Calculated properties

According to HISS, an As dangling bond (backed by two Ga and one As) with S in place of the As near the interface of Al2O3 on As-terminated GaAs(001) (1.2 Å into the GaAs from interface 2, the lower As-terminated (001) face of GaAs against Al2O3) (remark: one site in one model; the same calculation in HSE06 missed its lab check) has an energy of the 0/-1 transition level relative to the valence-band edge of GaAs of 1.02 eV and an energy of the -1/-2 transition level relative to the valence-band edge of GaAs of 1.16 eV.